Simulation summary

r²SCAN gives an O atom (bonded to 1 Ga and 2 Zn; 2.85 Å from the defect) at interstitial H (charge +1; as a hydroxyl; nearest metals Zn at 2.4 Å, Zn at 2.5 Å, Zn at 2.5 Å, Zn at 2.6 Å and Zn at 2.6 Å) in amorphous Ga-Zn oxide (Ga:Zn = 1:5) (remark: such values missed their lab check; a learned potential made the glass) a ¹⁷O NMR quadrupolar coupling parameter C_Q of 4.53 MHz and an asymmetry parameter of the nuclear quadrupole interaction of 0.60.
GGA-PBEsol gives the band of the Al-N stretch of NH2 bonded to Al and Hf (mixed with the motion of the slab's own bonds; one mode per cell) at the reacting site after the step N-H* + Hf(NMe2)4 → N-Hf(NMe2)3* + HNMe2 on (NH2 + H)/AlN(10-10) at full coverage (one NH2 atop each surface Al, one H atop each surface N) (A_cell = 0.9 nm²) (remark: not checked against measurements; the product may have lower forms) an integrated IR absorption intensity per cell, polarised along the surface normal of 19 km/mol.
RPBE on rescaled r2SCAN geometries gives a freestanding 0.63 nm thick membrane with (0001) surface orientation, made of VSi2 (P6222) (d = 3 ML, current parallel to [11-20], T = 300 K) (remark: not checked against measurements) a width-normalized ballistic conductance at ΔEF = -0.2 eV of 3.47 G₀/nm, a width-normalized ballistic conductance at ΔEF = -0.1 eV of 2.25 G₀/nm, a width-normalized ballistic conductance at ΔEF = +0.1 eV of 2.90 G₀/nm and a width-normalized ballistic conductance at ΔEF = +0.2 eV of 4.47 G₀/nm.
r2SCAN on HSE06 geometries predicts that the C-Co pair (C_{Si}–Co_{i}) in Si-I (charge 0, spin 1/2, about C2v symmetry, nucleus: Si with 4 Si at 2.33 to 2.40 Å and 1 Co at 2.34 Å, 2.34 Å from the atom with the most spin, mean of 2 alike) has a ∫(ρ↑ − ρ↓) dV over the atom's Voronoi cell of 0.030 electrons.
transition-state theory on rev-vdW-DF2//r2SCAN+rVV10 gives the reaction O-H* + HfI4 → O-HfI3* + HI at a full inhibitor layer of (dimethylamino)trimethylsilane (bound by SiMe3(NMe2) + H* → SiC3H9* + C2H7N; 2.8 per nm²), less one molecule per cell, on amorphous SiO2 with 4.1 OH/nm² (A = 1.45 nm², P = 10 Pa) (remark: not checked against measurements; one patch of a glass that a learned potential made; the slab has a lower form; with estimated vibrations) a log10 of the net turnover frequency in s⁻¹ at 150 °C, neglecting competing reactions of -2.2, a log10 of the net turnover frequency in s⁻¹ at 250 °C, neglecting competing reactions of -2.1 and a log10 of the net turnover frequency in s⁻¹ at 350 °C, neglecting competing reactions of -1.9.
optB88-vdW//rev-vdW-DF2 gives the reaction Al(dmap)(CH3)* → Al(dmap)* + CH3* on Cu(111) (dmap: 1-dimethylamino-2-propoxide) (remark: this method puts whole depositions too far uphill) a ΔE of reaction with adsorbates at infinite separation of 0.58 eV.
harmonic transition-state theory on optB88-vdW//rev-vdW-DF2 gives the reaction NiCl2* + SiI3* → NiCl* + SiClI3* on Ni-terminated δ-Ni2Si(100) (axes b < a < c) (remark: the same calculation in rev-vdW-DF2 missed its lab check on barriers; the path may rise further; only an estimate, as no saddle converged; further bonds break past the saddle) a common logarithm of the rate constant of the forward reaction in s⁻¹ per site, at 200 °C and unit coverages of 0.2, a common logarithm of the rate constant of the forward reaction in s⁻¹ per site, at 300 °C and unit coverages of 2.5, a common logarithm of the rate constant of the forward reaction in s⁻¹ per site, at 400 °C and unit coverages of 4.1 and a 300 °C reverse rate constant per site at unit coverages, log10(k/s⁻¹) of 13.1.
ωB97M-V//ωB97X-D3(BJ) predicts that the gas-phase reaction AuI⁻ → Au⁻ + I (remark: not checked against measurements; includes a large, rough spin-orbit shift) has a dissociation energy at 0 K of 2.37 eV.
rev-vdW-DF2//r2SCAN+rVV10 predicts that SiH4 adsorbed on GaN(0001) with OH on 3/4 of the top Ga atoms and H2O on the remaining 1/4 (coverage 0.95 per nm², reacted: split into SiOH4 (with OH from the surface, unbound) and H (on Ga), 1 Si-H bond opened) (remark: not checked against measurements; the slab has an unscreened polarization field; the surface is metastable, as it has a lower form; other products may be lower) has an E_ads for reactive adsorption from the gas phase (negative if exothermic) of -0.72 eV.
transition-state theory on optB88-vdW//r2SCAN+rVV10 predicts that the reaction SiMe2(nBu)(NMe2) → SiMe2(nBu)* + NMe2* (SiMe2(nBu)(NMe2) = butyl(dimethylamino)dimethylsilane) on clean Mo(110) (A = 1.12 nm², P = 10 Pa) (remark: r2SCAN+rVV10 missed its lab check on sticking probabilities; crowded by its periodic images; the product can fall back, so it assumes a further step that takes 1 s; with estimated vibrations) has a log10 of the net turnover frequency in s⁻¹ at 150 °C, neglecting competing reactions of 4.1, a log10 of the net turnover frequency in s⁻¹ at 250 °C, neglecting competing reactions of 3.4, a log10 of the net turnover frequency in s⁻¹ at 350 °C, neglecting competing reactions of 0.2 and a log10 of the net turnover frequency in s⁻¹ at 450 °C, neglecting competing reactions of -2.1.
PBE0-D3(BJ)//ωB97X-D3(BJ) predicts that the gas-phase electron-impact dissociative ionization e + AgCl(CO) → Ag(CO)⁺ + Cl + 2e (remark: not checked against measurements) has a thermochemical threshold at 0 K of 10.77 eV.
optB88-vdW//r2SCAN+rVV10 predicts that the reaction [C2H5O]* + HfCl4 → Cl* + [C2H5O]HfCl3 at a full inhibitor layer of ethanol (bound by EtOH → C2H5O* + ½ H2; 6.7 per nm²), less one molecule per cell, on clean TiN(100) (slab cell with a surface area of 1.78 nm²) (remark: not checked against measurements; in the adsorbed product the ligand only bridges to the surface) has an adsorbed-product state energy with respect to the isolated reactants of -1.30 eV.
HSE06 gives interstitial H near the interfaces of HfO2 over SiO2 on Si(110) (2.7 Å into the amorphous SiO2 from interface 4, the lower (110) face of Si against SiO2, bonded to 1 O at charge +1, bonded to 1 H at charge -1) (remark: one site in one model; the defect moves or rebonds away from this site; its depth differs with its charge; this method missed its lab check) an energy of the +1/-1 charge transition level above the valence-band maximum of silicon of 0.86 eV, a thermodynamic transition level (+1/-1), energy below the conduction band minimum of Si of 0.27 eV, an ε(+1/-1) − E_VBM, a-HfO2 of 3.44 eV, a thermodynamic transition level (+1/-1), energy below the conduction band minimum of amorphous HfO2 of 2.11 eV, an ε(+1/-1) − E_VBM, a-SiO2 of 4.28 eV and a thermodynamic transition level (+1/-1), energy below the conduction band minimum of amorphous SiO2 of 3.20 eV.
ωB97M-V//ωB97X-D3(BJ) predicts that the Sc⁺ + SH + 2e⁻ product channel in the electron ionization of gas-phase Sc(SH) (remark: not checked against measurements; a ground state's spin is unsure; spin-contaminated) has a thermochemical threshold at 0 K of 9.67 eV.
RPBE//r2SCAN+rVV10 predicts that the etch step (*Ge)(*GeH)(*Si)Si(OH) + H2O(g) → (*GeH)(*Si)Si(OH)2 + *GeH (H2O breaking the Si-Ge back bond) on Si0.5Ge0.5(100)-(2×1):H (one H per dimer atom) (Si site with initial bond lengths Si–O 1.66 Å, Si–Si 2.36 Å, Si–Ge 2.40 and 2.47 Å, cleavage of the 2.40 Å bond, 1.22 nm² surface cell) (remark: not checked against measurements; one random arrangement of the alloy) has an initial-state adsorption energy Ead (negative for binding) of -0.15 eV, a reaction energy ΔEr (product relative to isolated reactants) of 0.36 eV and an E(product) − E(separated reactants) at the best site found of 0.33 eV.
LAK on r2SCAN geometries predicts that In-site-doped In2O3 (Ia-3) with [Tl]/([Tl] + [In]) = 3.12% (9.5×10²⁰ cm⁻³) (neutral dopant in a periodic supercell, site coordinated by 6 O, undoped r2SCAN lattice parameters, site symmetry 2, without SOC) (remark: not checked against measurements; another form is close in energy, and other methods may prefer it) has a ΔE_VBM (doped minus undoped, host cores aligned) of 0.005 eV, a Bloch character retained by the valence band edge of 99 %, a thallium character of the valence band edge of 1.1 %, a doping-induced conduction band edge shift (aligned at the host cores) of -0.078 eV, a Bloch spectral weight of the CB edge of 99 % and a proportion of the CBM wavefunction residing on Tl of 4.4 %.
r2SCAN+rVV10 gives wurtzite GaN with Gd on 33.3% of the cation sites ((0001) film at +2% biaxial strain, one quasi-random Ga32Gd16N48 cell) a cell volume normalized per cation site of 27.39 Å3, a c-to-a ratio of 1.511, a mean internal coordinate u of 0.3967 and a σ∥ (mean in-plane stress, tensile positive) of 4.4 GPa.
a collision-limit estimate on PBE0-D3(BJ) gives the gas-phase reaction NbPhCl4 → NbCl4 + Ph (remark: not checked against measurements) a log10 of an upper bound on the high-pressure rate constant in s⁻¹ at 200 °C of -2.8, a log10 of an upper bound on the high-pressure rate constant in s⁻¹ at 300 °C of 1.1 and a log10 of an upper bound on the high-pressure rate constant in s⁻¹ at 400 °C of 3.8.
scalar-relativistic CCSD(T) gives the beryllium–mercury neutral-atom pair in isolation (pair energy minus the sum of the isolated-atom energies, lowest state found) (remark: not checked against measurements) a pair interaction energy at an interatomic distance of 1.1 Å of 32.08 eV, a pair interaction energy at an interatomic distance of 1.2 Å of 21.66 eV, a pair interaction energy at an interatomic distance of 1.3 Å of 14.83 eV, a pair interaction energy at an interatomic distance of 1.4 Å of 10.23 eV, a pair interaction energy at an interatomic distance of 1.5 Å of 7.078 eV and a pair interaction energy at an interatomic distance of 1.6 Å of 4.896 eV.
DLPNO-CCSD(T)/CBS//B3LYP-D4 plus ωB97M-V/SMD solvation with no outer waters predicts that the reaction of aqueous SiF2(OH)2 with HF to form SiF3(OH)(H2O) (remark: not checked against measurements, and ωB97M-V/SMD's mean absolute error on binding constants is 8.1 log units) has a decadic logarithm of Keq at 25 °C of 0.7.
optB88-vdW//rev-vdW-DF2 predicts that BH2* → BH* + H* on Ru(0001) (remark: not checked against measurements) has a ΔE of reaction with adsorbates at infinite separation of -0.07 eV.
rev-vdW-DF2//r2SCAN+rVV10 predicts that MoCl5 adsorbed on a full inhibitor layer of benzoic acid (bound by PhCOOH + NH2* → C7H5O2* + NH3; 4.3 per nm²), less one molecule per cell, on amorphous Si3N4 with 4.3 NH2 and 4.3 NH per nm² (1.16 nm² cell) (remark: not checked against measurements; one patch of a glass that a learned potential made; the slab has a lower form) has an adsorption energy for molecular (undissociated) adsorption, negative if favorable of -0.62 eV.
GGA-PBEsol predicts that Gd-doped wurtzite Al0.75Sc0.25N with Gd on 2.08% of cation sites (zero pressure, one Al35Sc12GdN48 SQS) has a longitudinal bulk acoustic wave velocity along the c axis, open circuit of 8.77 km s⁻¹.
r²SCAN gives Y-doped wurtzite GaN with Y on 33.3% of cation sites ((0001) film, equibiaxial strain +2%, one SQS realization (Ga32Y16N48), single polarization domain) (remark: the same calculation in r2SCAN+rVV10 missed its lab check) a d33,f (clamped film, out-of-plane) of 10.49 pm/V.
DD-RSH-CAM gives a H interstitial defect (H_{i}) in MgAl2O4 spinel a nearest-neighbor H-O distance (charge state +1) of 0.97 Å and a nearest-neighbor H-Mg distance (charge state -1) of 1.64 Å.
PBE0-D3(BJ)//ωB97X-D3(BJ) gives the reaction TeOF3(g) + e⁻ → TeF3(g) + O⁻(g) (remark: not checked against measurements) a thermochemical threshold at 0 K of 1.55 eV.
LDA on r2SCAN+rVV10 geometries predicts that an unsupported (001) slab of rutile SnO2 (space group P42/mnm) containing 3 cation layers (pristine surface) (remark: not checked against measurements) has a surface formation energy (mean of both faces) of 2.40 J/m², a formation energy from the bulk rutile polymorph (P42/mnm) of 2249.8 meV per cation and an absolute vacuum-level difference between the two surfaces of 0.00 eV.
r²SCAN gives an O atom (bonded to 1 In, 1 Ga and 2 Zn; 3.24 Å from the defect) at an O vacancy (charge 0; the missing O was bonded to 1 In, 1 Ga and 2 Zn; nearest metals Ga at 1.7 Å, Zn at 1.8 Å, Zn at 2.3 Å, In at 2.4 Å and Zn at 3.2 Å) in glassy InGaZnO4 (remark: such values missed their lab check; a learned potential made the glass; the sign means little, as η is near 1) a ¹⁷O NMR quadrupolar coupling parameter C_Q of 1.33 MHz and an asymmetry parameter of the nuclear quadrupole interaction of 0.95.
ωB97M-V//ωB97X-D3(BJ) gives the gas-phase dissociation Ru(CO)(PMe3) → Ru(PMe3) + CO (remark: not checked against measurements; far from the other functionals; a ground state's spin is unsure) a bond dissociation energy at 0 K of 1.86 eV.
HSE06 gives a N-for-O substitution (N_{O}) in wurtzite ZnO (P63mc) (charge +1, spin 1, about C1 symmetry, nucleus: Zn with 3 O at 1.93 to 1.96 Å and 1 N at 2.01 Å, 2.01 Å from the atom with the most spin, mean of 2 alike) (remark: this charge is never the stable one) a ∫(ρ↑ − ρ↓) dV over the atom's Voronoi cell of 0.032 electrons, a local s-channel spin population (PAW-sphere projection) of -0.009 electrons, a l = 1 component of the spin population in the atom's PAW sphere of -0.002 electrons and a Nd↑ − Nd↓ in the atom's PAW sphere of 0.041 electrons.
LDA predicts that rutile-type TiO2 (film orientation (001), coherent with MoO2 substrate, space group I-4, ideal rutile basis with a ≤ b) (remark: the same calculation in PBEsol on the r2SCAN+rVV10 structure missed its lab check) has an aa component of the electronic dielectric tensor of 5.97, a high-frequency dielectric constant along b of 5.97 and an ε∞ (E ∥ c) of 8.05.
HSE06 on r2SCAN geometries predicts that the 24 Zn atoms in non-crystalline In–Ga–Zn oxide with [In]:[Ga]:[Zn] = 1:3:2 (quenched sample no. 3, free of defects) (remark: such values missed their lab check; a learned potential made the glass) has a site-averaged absolute value of C_Q for ⁶⁷Zn (all Zn sites) of 22.8 MHz, an average magnitude of C_Q(⁶⁷Zn) for the 15 Zn atoms bonded to 4 O of 21.8 MHz and an average magnitude of C_Q(⁶⁷Zn) for the 7 Zn atoms bonded to 5 O of 17.5 MHz.